r2SCAN run on antipolar orthorhombic (Pbca) Hf0.5Zr0.5O2 doped with 6.25 cat.% Si, clamped to the polar phase's (001) plane at +1% biaxial strain, in its own lowest orientation, one quasi-random Hf15Zr15Si2O64 cell (remark: not checked against measurements) finished: energy relative to the monoclinic film = 102.9 meV per formula unit
LDA run on silicon-doped tetragonal-phase ZrO2 (P42/nmc), doping level 6.25% of cation sites, clamped to the polar phase's (001) plane at +2% biaxial strain, in its own lowest orientation, one quasi-random Zr30Si2O64 cell (remark: the same calculation in r2SCAN+rVV10 missed its lab check; the tetragonal cell is distorted, and is tetragonal only on average) finished: energy relative to the monoclinic film = 25.7 meV per formula unit